| Formula | Space group | Case | Functional | Remark | Result |
|---|---|---|---|---|---|
| Hf₀.₅Zr₀.₅O₂/SiO₂ on a (001)-oriented silicon substrate | - | O atom (bonded to 1 Si at 1.62 Å and 2 Hf at 2.08 to 2.28 Å; 0.5 Å into the amorphous SiO2 from the SiO2/Hf0.5Zr0.5O2 interface nearest the channel's lower face) in a stack | r2SCAN ΔSCF on HSE06 geometries | atoms' shifts narrowly missed their lab check; one small model of the interface | core-level O 1s binding-energy shift (relative to the mean line inside the amorphous SiO2 on the channel's upper face) -0.22 eV |
| corundum (alumina) | - | P replacing Al (P_Al), charge +1, spin 1/2, about C3 symmetry, nucleus: P with 3 O at 1.64 Å, part of the defect and with the most spin | DD-PBE0 on HSE06 geometries | this charge is never the stable one; the isotropic part lacks core polarization | isotropic ³¹P hyperfine coupling a 6075 MHz; axial ³¹P hyperfine coupling b (A∥ = a + 2b) 151 MHz |
| Ru(acac)3 adsorbed on β-Si3N4(0001) with 6.0 F and 6.0 NH per nm² | - | non-dissociative adsorption, θ = 0.67 nm⁻² | HSE06-D3//r2SCAN+rVV10 | not checked against measurements | adsorption energy (negative if bound) -0.76 eV |
| Zn_3/m-HfO₂(1̄11) (clean surface) | - | unreacted on the surface | DFT-PBEsol | the same calculation in r2SCAN+rVV10 missed its lab check | energy of the heaped or upright form less the flat-lying form 0.52 eV |
| polar orthorhombic (Pca21) ZrO2 with Ti on 6.25% of the cation sites | - | (001) film at +3% biaxial strain, one quasi-random Zr30Ti2O64 cell | r2SCAN+rVV10 | - | effective coordination number of Ti 5.2; mean bond length of Ti 1.967 Å; effective coordination number of Zr 6.2; mean bond length of Zr 2.145 Å; effective coordination number of O 3.1; mean bond length of O 2.132 Å |
| BPSG with an atomic ratio B:P:Si = 3:2:14 (modeled as Si₂₈B₆P₄O₇₅) | - | reaction P=O + HF → P(F)-OH of one molecule with one P=O bond, at one 1.46 Å bond picked for a low transition state and for a low product, with the attacked P bonded to 4 O, and the double bond's O to 1 P | transition-state theory on r2SCAN+rVV10 | not checked against measurements; the glass is a bond-switching model; other bonds change too; may be several orders of magnitude too high; the highest of 2 saddles; no tunnelling or back reaction | log10 of the rate constant in s⁻¹ (once the molecule is beside the bond, 25 °C) 4.6; log10 of the rate per bond in s⁻¹ (in equilibrium with the gas at 1 bar, 25 °C) 4.6 |
| nonpolar orthorhombic Pbcn HfO₂ co-doped with 12.5% Ta on the cation sublattice and 6.25% N on the anion sublattice | - | fully relaxed Hf₂₈Ta₄O₆₀N₄ supercell, one special quasi-random structure | r2SCAN+rVV10 | - | mean Bader charge of Ta 2.91 e; mean Bader charge of Hf 2.73 e; mean Bader charge of O -1.36 e; mean Bader charge of N -1.62 e |
| elementary step SiHF₂* + * → SiHF* + F* on W(110) | - | - | optB88-vdW//rev-vdW-DF2 | not checked against measurements | reaction energy (each species adsorbed separately) -0.05 eV |
| orthorhombic Y₂CuGe₆ | Amm2, no. 38 | r2SCAN-relaxed structure, b < a < c | LAK | - | product ρλ of resistivity and mean free path (constant mean free path, along a) 23.1 ×10⁻¹⁶ Ω m²; product ρλ of resistivity and mean free path (constant mean free path, along b) 21.3 ×10⁻¹⁶ Ω m²; product ρλ of resistivity and mean free path (constant mean free path, along c) 37.8 ×10⁻¹⁶ Ω m²; product ρλ of resistivity and mean free path (constant mean free path, from the conductivity's mean over directions) 25.7 ×10⁻¹⁶ Ω m² |
| conversion of singlet octahedral [GaCl₂(H₂O)₄]⁺ to singlet trigonal bipyramidal [GaCl₂(H₂O)₃]⁺ in aqueous solution | - | water in the balanced reaction taken as liquid | LC-ωPBE-D3(BJ)/SMD//B3LYP-D4 with no outer waters | not checked against measurements | standard Gibbs energy change at 25 °C 8.0 kJ/mol |
| a-InGaZnO₄ with OH coverage of 6.9 nm⁻² | - | surface Zn atom (bonded to 4 O; 3.5 Å below the adsorbate-free surface's top heavy atom; one of 2 alike) beside reacted AlEt3 (split into C4H10Al (on O) and C2H5 (on Ga)), coverage = 0.86/nm2 | PBEsol ΔSCF on r2SCAN+rVV10 geometries | its lab check passed, but had no case like this; one small patch, and a learned potential made the glass; the surface is metastable, as it has a lower form; other products may be lower | core-level Zn 2p3/2 binding-energy shift (relative to the substrate's own line) 0.21 eV |
| Cl substituting for Ru at the Σ5 (310)[001] symmetric tilt grain boundary in CsCl-type RuAl | - | 3.55 solute atoms per nm² | LAK + Landauer transport | the same calculation in r2SCAN missed its lab check on pure metals' clean boundaries | specific resistance added to the clean boundary's 0.12 fΩ m²; specific resistance 2.67 fΩ m²; mean electron reflection probability 77.7 %; Landauer conductance per area 0.2903 ×10¹⁵ S/m² |
| SiH₃SiHSiH₃* → SiH₃SiH* + SiH₃* over Ni-terminated δ-Ni₂Si (100) (b < a < c) | - | - | RPBE//rev-vdW-DF2 | a bond is so stretched that an adsorbate may be little more than its pieces; the barrier may be too low, as DFT didn't follow the whole path; only an estimate, as no saddle converged | activation barrier from the adsorbed reactant 0.56 eV |
| AlH₂Cl adsorbed on the Al-terminated Al₃Ti(110) surface | - | - | RPBE//rev-vdW-DF2 | the same calculation in rev-vdW-DF2 missed its lab check on binding energies | harmonic free energy of adsorption at 10 Pa (200 °C) -0.13 eV; harmonic free energy of adsorption at 10 Pa (300 °C) 0.12 eV; harmonic free energy of adsorption at 10 Pa (400 °C) 0.38 eV |
| a-InGaZnO (In:Ga:Zn = 4:2:3) | - | Zn atom (bonded to 4 O; 2.52 Å from the defect) at interstitial H (charge +1; as a hydroxyl; nearest metals Zn at 2.5 Å, In at 2.6 Å, In at 2.9 Å, In at 3.1 Å and Ga at 3.2 Å) | DFT-r2SCAN | not checked against measurements; a learned potential made the glass; without the cell's charged background, about 0.2 eV higher per unit of positive charge; with the core hole its sign may differ | initial-state Zn 1s binding-energy shift (relative to its element's mean in the defect-free film) 0.69 eV; initial-state Zn 1s binding-energy shift (relative to the same atom without the defect) 0.17 eV |
| Si-alloyed polar Pca2₁ HfO₂ with Si on 6.25% of cation sites | - | biaxially strained (+2%) (111) film, single Hf₃₀Si₂O₆₄ SQS, coherent polarization reversal by exchange of the polar and nonpolar spacer layers | DFT (LDA) | not checked against measurements; the polar phase is strongly distorted | energy of the reversed state relative to the start, with the dopants left in place -0.1 meV per formula unit; spontaneous polarization (half the charge switched along c) 35.7 μC/cm² |
| orthorhombic (Pca2_1) Hf₀.₅Zr₀.₅O₂(001) ferroelectric capacitor with Ti-terminated TiN(111) electrodes at zero bias | - | 8 cation planes thick, ordered alloy, rock-salt TiN strained to fit the film, abrupt single-domain model, polarization counted from cubic fluorite, polarized from bottom to top, with one O moved from the film's outermost layer into the electrode at the bottom interface, one per 79 Å², neutral cell | RPBE on r2SCAN+rVV10 geometries | not checked against measurements; an electrode reconstructed; the vacancy moved or changed its form; the defect is spread over several sites; an unfinished lab check has two electrodes in the wrong order; the film became distorted at an interface | energy to move that O into the electrode 0.43 eV |
| pristine Cu₂O(111) | - | ordered monolayer of the phosphonic acid C11H23O3P (R-PO(OH)2 → RPO3H* + H*, R = undec-10-enyl, H* on a surface anion) | optB88-vdW on rev-vdW-DF2 geometries | not checked against measurements; a non-stoichiometric surface may be more stable; a small difference, which magnifies errors; at one density or more, not every molecule is bonded to the surface; at one density or more, protons moved, so the layer isn't quite the equation's product; at one density or more, includes a rearrangement of the surface | reaction energy per added molecule (on going from 3.23 to 4.84 per nm², negative if favourable) -2.8 eV |
| gas-phase reaction MgCp2 + H2O → MgCp(OH) + CpH | - | - | r2SCAN-D4//PBE0-D3(BJ) | not checked against measurements | reaction enthalpy at 298 K 43.6 kJ/mol |
| 9R lithium | R3̄m, no. 166 | - | DFT-PBEsol | not checked against measurements | ballistic conductance per area (across the (0001) plane) 0.803 ×10¹⁵ S/m²; ballistic conductance per area (across the (10-10) plane) 0.776 ×10¹⁵ S/m²; ballistic conductance per area (across the (11-20) plane) 0.801 ×10¹⁵ S/m²; ballistic conductance per area (across the (10-11) plane) 0.776 ×10¹⁵ S/m²; ballistic conductance per area (mean over all planes) 0.781 ×10¹⁵ S/m² |
| parallel bilayer of BN midway between Ab Bc and Ab Ca stacking | - | +1% in-plane biaxial strain, sites labeled bottom to top, uppercase for anions and lowercase for cations | HSE06-D3(BJ) on r2SCAN+rVV10 geometries | not checked against measurements; sensitive to the layer spacing, which this method didn't relax | energy relative to Ab Bc stacking 3.75 meV per unit cell |
| the reaction SiH3N(C(CH3)(NCH3))(CH3)* → SiH2N(C(CH3)(NCH3))(CH3)* + H* on Ru(10-11) | - | - | harmonic transition-state theory on r2SCAN+rVV10//rev-vdW-DF2 | the same calculation in rev-vdW-DF2 missed its lab check on barriers; it probably has a faster way to split; no saddle, as the path falls straight to the products; a reactant or product has no intact minimum | log10 of the backward rate constant in s⁻¹ (300 °C, per site at unit coverages) 6.7 |
| wurtzite Al0.75Sc0.25N with B on 8.33% of the cation sites | - | (0001) film at -1% biaxial strain, one quasi-random Al32Sc12B4N48 cell | DFT (LDA) | not checked against measurements | static permittivity perpendicular to c (at fixed strain) 10.30; static permittivity along c (at fixed strain) 12.29 |
| H at an interstitial site in amorphous In-Ga-Zn oxide (In:Ga:Zn = 10:1:1 at. ratio) | - | mean of the values at the individual sites | DD-PBE0 | a learned potential made the glass; not checked against measurements | transition level below conduction band (+1/-1, counting only the hydride at -1) -1.03 eV |